{"formula": "gaseous IrH(PF3)", "case": "name: hydrido(trifluorophosphine)iridium", "xc": "B2GP-PLYP-D3(BJ)//ωB97X-D3(BJ)", "remark": "not checked against measurements", "vertical ionization energy [eV]": 8.36, "adiabatic ionization energy [eV]": 8.10, "vertical electron affinity [eV]": 1.09, "anion vertical detachment energy [eV]": 3.23}
{"formula": "a-InGaZnO (In:Ga:Zn = 2:1:2)", "case": "O atom (neighbours Zn at 1.96 Å (which has 4 O), In at 2.08 Å (5 O), In at 2.09 Å (6 O); 3.01 Å from the defect) at an O vacancy (charge 0; the missing O was bonded to 1 In and 2 Ga; nearest metals Ga at 1.6 Å, Ga at 1.6 Å, In at 2.7 Å, Ga at 3.2 Å and Zn at 3.3 Å), broadening = 1 eV, energy calibrated to expt. ZnO peak", "xc": "LAK with a full core hole on r2SCAN geometries", "remark": "such values missed their lab check; a learned potential made the glass", "onset of the O K-edge absorption (where the cross-section reaches 0.25 Mb) [eV]": 531.16, "centroid of the O K-edge absorption (over 528 to 548 eV) [eV]": 538.29, "peak energy of the O K-edge absorption (1st of 3 peaks) [eV]": 532.3, "peak energy of the O K-edge absorption (2nd of 3 peaks) [eV]": 533.6, "peak energy of the O K-edge absorption (3rd of 3 peaks) [eV]": 537.9}
{"formula": "the gas-phase reaction CHCCHCHCHO → CHCHCCH + HCO", "xc": "ωB97M(2)//PBE0-D3(BJ)", "remark": "not checked against measurements", "reaction enthalpy at 298 K [kJ/mol]": 417.6}
{"formula": "the aqueous equilibrium [TiF5(OH)]²⁻ + HF ⇌ [TiF6]²⁻ + H2O", "xc": "LC-ωPBE-D3(BJ)/SMD//B3LYP-D4 with no outer waters", "remark": "not checked against measurements, and ωB97M-V/SMD's mean absolute error on binding constants is 8.1 log units", "log10 of the equilibrium constant at 25 °C": 11.6}
{"formula": "a-InGaZnO (In:Ga:Zn = 1:2:1)", "case": "O vacancy (charge +1; the missing O was bonded to 2 Ga and 1 Zn; nearest metals Ga at 1.7 Å, Zn at 2.0 Å, Ga at 2.6 Å, Zn at 3.4 Å and Ga at 3.5 Å)", "xc": "r²SCAN", "remark": "not checked against measurements; a learned potential made the glass; this form is never the stable one in HSE06", "standard deviation of the whole ESR pattern from In, Ga and H hyperfine splittings [mT]": 134.9, "standard deviation of the whole ESR pattern from In, Ga and H hyperfine splittings (without the nucleus that adds most) [mT]": 7.5, "participation ratio of the spin (as a share of a cell of about 170 atoms)": 0.022}
{"formula": "gas-phase dissociative electron attachment e⁻ + Fe(OH)(Me-amd) → Fe(OH)⁻ + Me-amd", "case": "Me-amd: N,N'-dimethylacetamidinato", "xc": "r2SCAN-D4//ωB97X-D3(BJ)", "remark": "not checked against measurements", "thermochemical threshold energy at 0 K [eV]": 2.75}
{"formula": "substitutional W at the Mo site 1.7 Å below the Si-terminated (101̄1) surface of hexagonal MoSi₂", "xc": "r2SCAN+rVV10 on rescaled rev-vdW-DF2 geometries", "remark": "the same calculation in rev-vdW-DF2 missed its lab check on pure metals", "substitution energy (W taken from solid W, Mo returned to solid Mo) [eV]": 0.52, "segregation energy (from the like site 4.6 Å deep, negative if this site is favored) [eV]": 0.00}
{"formula": "a-InGaZnO (In:Ga:Zn = 1:1:4)", "case": "Zn atom (bonded to 4 O; 3.37 Å from the defect) at an O vacancy (charge +2; the missing O was bonded to 1 Ga and 3 Zn; nearest metals Zn at 2.2 Å, Zn at 2.4 Å, Ga at 2.4 Å, Zn at 2.6 Å and Ga at 3.1 Å)", "xc": "r²SCAN", "remark": "such values missed their lab check; a learned potential made the glass", "quadrupole coupling C_Q of ⁶⁷Zn [MHz]": 31.0, "field-gradient asymmetry η": 0.37}
{"formula": "the reaction Co(Me-amd)2(g) + Al(CH3)3(g) → CoAl(s) + 2 CH3CN(g) + 5/2 C2H4(g) + 2 HCN(g) + 9/2 H2(g)", "case": "Me-amd: N,N'-dimethylacetamidinate", "xc": "optB88-vdW//rev-vdW-DF2", "remark": "this method missed its lab check, putting depositions too far uphill", "electronic reaction energy [eV]": 5.17, "reaction free energy with each gas at 1 bar (200 °C) [eV]": -1.56, "reaction free energy with each gas at 1 bar (300 °C) [eV]": -2.71, "reaction free energy with each gas at 1 bar (400 °C) [eV]": -3.86}
{"formula": "monoclinic ZrO2", "sg": "P21/c", "case": "As on O's site, in its lowest form at each charge", "xc": "DD-r2SCAN", "remark": "not checked against measurements", "lowest principal value of the elastic dipole (positive if it expands the crystal) (charge -1, Fermi level at the valence band top) [eV]": -2.3, "middle principal value of the elastic dipole (positive if it expands the crystal) (charge -1, Fermi level at the valence band top) [eV]": 13.1, "highest principal value of the elastic dipole (positive if it expands the crystal) (charge -1, Fermi level at the valence band top) [eV]": 29.1}
{"formula": "dehydrated amorphous SiO₂ with strained, exposed Si sites and 1.4 free OH/nm²", "case": "C atom (in C9H24N3Zr; bonded to 2 H, N and C; C-N 1.47 Å, C-C 1.53 Å) of reacted Zr(NEtMe)4 (split into C9H24N3Zr (on O and Si) and C3H8N (on Si)), coverage = 0.69/nm2", "xc": "r2SCAN on r2SCAN+rVV10 geometries", "remark": "one small patch, and a learned potential made the glass; the surface is metastable, as it has a lower form; other products may be lower", "Bader charge of C (ground state) [e]": 0.36, "Bader charge of C (with the core hole, counting its charge) [e]": -0.74, "adsorbate's gain of Bader electrons with the core hole (which overstates the charge transfer)": 0.12}
{"formula": "Zn-for-Ti substitution at the (011) twin boundary of C54-TiSi₂", "case": "0.88 solute atoms per nm², axes named a < b < c", "xc": "r²SCAN", "shortest Zn-Si distance [Å]": 2.64, "shortest Zn-Ti distance [Å]": 2.92, "Bader charge of the Zn solute [e]": 0.30, "expansion normal to the boundary, relative to the clean one [Å]": 0.01}
{"formula": "N-for-O substitution in a monoclinic ZrO₂(010) stack with TiN(001) electrodes on both sides and 5.5 extra O per nm²", "case": "0.7 Å from the outermost atomic plane of the electrode at interface 1, coordinated by 1 Ti and 2 Zr, 9.2×10¹³ cm⁻²", "xc": "HSE", "remark": "one site in one model; the defect moves or rebonds away from this site; includes another atom's leaving its site", "number of Bader electrons that the electrode gains from the defect": 0.14, "Bader charge of the N atom [e]": -1.00}
{"formula": "InGaZnO4", "sg": "P2/m", "case": "vacancy of Zn, Ga and Zn ordered in rows, charge -1, spin 1/2, about Cs symmetry, nucleus: In with 6 O at 2.13 to 2.21 Å, 2.2 Å from the atom with the most spin", "xc": "DD-PBE0 on HSE06 geometries", "remark": "this charge is never the stable one", "quadrupole coupling eQVzz/h of ¹¹⁵In [MHz]": 147, "net spin on the atom (in its Voronoi cell) [electrons]": -0.006}
{"formula": "[Hf(OH)₆]²⁻(aq) + C₆H₈O₇(aq) ⇌ [Hf(C₆H₅O₇)(OH)₃]²⁻(aq) + 3 H₂O", "case": "ligand, in any protonation state: citrate", "xc": "ωB97M-V/SMD//B3LYP-D4 with 12 explicit outer waters", "remark": "not checked against measurements, and ωB97M-V/SMD's mean absolute error on binding constants is 1.8 log units; a structure keeps a stray imaginary mode", "log10 of the equilibrium constant at 25 °C": 19.0, "standard Gibbs energy of reaction at 25 °C [kJ/mol]": -108.3}
{"formula": "amorphous HfO₂ with no terminating surface groups", "case": "reaction SiMe3(NMe2) → SiMe3* + NMe2* (SiMe3(NMe2) = (dimethylamino)trimethylsilane), 1.19 nm² supercell", "xc": "optB88-vdW//r2SCAN+rVV10", "remark": "not checked against measurements; one patch of a glass that a learned potential made", "reaction energy (from the separated reactants to the adsorbed products, with the surface annealed) [eV]": -2.50}